According to r²SCAN, CuSc2TaN4 [Pbca] has a mass density of 6.77 g/cm3, an energy above the lowest-energy combination of other phases of 39 meV/atom and an energy of cohesion of 6.36 eV atom⁻¹.
At the r2SCAN+rVV10 level, Cd3In2S6 [R3] shows a mass density of 4.46 g/cm3, an energy above the lowest-energy combination of other phases of 60 meV/atom and an energy of cohesion of 3.27 eV atom⁻¹.
At the r2SCAN+U level, AlV2O4 [I4_1md] shows a mass density of 4.54 g/cm3 and an energy above the lowest-energy combination of other phases of -49 meV/atom.
At the r²SCAN level, Ti2TaVN6 [P-4m2] shows a mass density of 6.37 g/cm3, an energy above the lowest-energy combination of other phases of 96 meV/atom and an energy of cohesion of 6.38 eV atom⁻¹.
At the r²SCAN level, ScGaAl2O6 [Pna2_1] shows a mass density of 4.32 g/cm3 and an energy of cohesion of 6.22 eV atom⁻¹.
According to r²SCAN, BaPt2O5 [P-1] has a mass density of 8.17 g/cm3, an energy above the lowest-energy combination of other phases of 19 meV/atom and an energy of cohesion of 4.75 eV atom⁻¹.
At the r²SCAN level, Mn2TcO6 [P-31m] shows a mass density of 5.84 g/cm3, an energy above the lowest-energy combination of other phases of -4 meV/atom and an energy of cohesion of 5.21 eV atom⁻¹.
According to r²SCAN, AlGe3MoN5 [P-3m1] has a mass density of 5.32 g/cm3, an energy above the lowest-energy combination of other phases of 73 meV/atom, an energy of cohesion of 4.94 eV atom⁻¹ and a density of states at the Fermi energy of 0.07 per eV per atom.
At the r2SCAN+rVV10 level, La3RuAs5 [Cmce] (treated as non-magnetic) shows a mass density of 6.58 g/cm3, an energy of cohesion of 5.12 eV atom⁻¹ and a density of states at the Fermi energy of 0.406 per eV per atom.
According to r²SCAN, Y2MoN4 [Pnma] has a mass density of 5.11 g/cm3 and an energy of cohesion of 6.16 eV atom⁻¹.
At the r²SCAN level, K2Ba4Sr2Cr2ZrTiRu4O24 [C2/m] shows a mass density of 6.08 g/cm3, an energy above the lowest-energy combination of other phases of 49 meV/atom and an energy of cohesion of 5.53 eV atom⁻¹.
At the r2SCAN+U+rVV10 level, CsMn4NCl6 [F-43m] shows a mass density of 3.28 g/cm3 and an energy above the lowest-energy combination of other phases of 58 meV/atom.